Computed values

According to SCAN+rVV10, the (001) surface of TaVSi (Pnma) (11.8 Å film) has an electronic DOS in a window of about ±0.2 eV centered on the Fermi energy of 0.584 states/eV per atom.
According to DFT (r2SCAN), Si substituting for In (site 1 of 8) in In4P3As (Pm) (1 in 16) (remark: doubtful: the moment doesn't fit the electron count, so bands are partly filled on this k-mesh) has a total magnetization of the cell of 0.551 μB and a maximum site-projected spin moment of 0.069 μB.